Computed values

compound & symmetry & method & result \\
\hline
tetragonal Rh$_2$HfY$_2$ & No. 127 & r2SCAN meta-GGA & imaginary dielectric function ε$_2$ (interband only) at 0.5 eV 71; imaginary dielectric function ε$_2$ (interband only) at 0.75 eV 51; imaginary dielectric function ε$_2$ (interband only) at 1 eV 42; imaginary dielectric function ε$_2$ (interband only) at 1.25 eV 36; imaginary dielectric function ε$_2$ (interband only) at 1.5 eV 25; imaginary dielectric function ε$_2$ (interband only) at 2 eV 18 \\
tetragonal In$_2$Pd & No. 140 & r2SCAN meta-GGA & imaginary dielectric function ε$_2$ (interband only) at 3 eV 11; imaginary dielectric function ε$_2$ (interband only) at 5 eV 5.1 \\
tetragonal InNi$_2$La$_2$ & No. 127 & r2SCAN meta-GGA & imaginary dielectric function ε$_2$ (interband only) at 3 eV 12; imaginary dielectric function ε$_2$ (interband only) at 5 eV 7.1 \\
tetragonal Zr$_6$C$_2$N & No. 136 & r2SCAN meta-GGA & imaginary dielectric function ε$_2$ (interband only) at 0.5 eV 27; imaginary dielectric function ε$_2$ (interband only) at 0.75 eV 27; imaginary dielectric function ε$_2$ (interband only) at 1 eV 20; imaginary dielectric function ε$_2$ (interband only) at 1.25 eV 17; imaginary dielectric function ε$_2$ (interband only) at 1.5 eV 15; imaginary dielectric function ε$_2$ (interband only) at 2 eV 12 \\
tetragonal UBa$_2$Se$_2$S$_2$ & No. 139 & r2SCAN+rVV10 & imaginary dielectric function ε$_2$ (interband only) at 0.5 eV 0.77; imaginary dielectric function ε$_2$ (interband only) at 0.75 eV 0.88; imaginary dielectric function ε$_2$ (interband only) at 1 eV 0.78; imaginary dielectric function ε$_2$ (interband only) at 1.25 eV 1.0; imaginary dielectric function ε$_2$ (interband only) at 1.5 eV 0.14; imaginary dielectric function ε$_2$ (interband only) at 2 eV 0.41 \\
Ag2AuSnSe4 & I-42m & r2SCAN+rVV10 & imaginary dielectric function ε$_2$ (interband only) at 3 eV 3.7; imaginary dielectric function ε$_2$ (interband only) at 5 eV 6.1 \\
tetragonal Au$_4$CuCa$_2$Si$_3$ & No. 115 & r2SCAN meta-GGA & imaginary dielectric function ε$_2$ (interband only) at 0.5 eV 63; imaginary dielectric function ε$_2$ (interband only) at 0.75 eV 37; imaginary dielectric function ε$_2$ (interband only) at 1 eV 22; imaginary dielectric function ε$_2$ (interband only) at 1.25 eV 15; imaginary dielectric function ε$_2$ (interband only) at 1.5 eV 17; imaginary dielectric function ε$_2$ (interband only) at 2 eV 13 \\
orthorhombic AlInSr$_3$Si$_2$ & No. 44 & r2SCAN meta-GGA & imaginary dielectric function ε$_2$ (interband only) at 3 eV 13; imaginary dielectric function ε$_2$ (interband only) at 5 eV 5.3 \\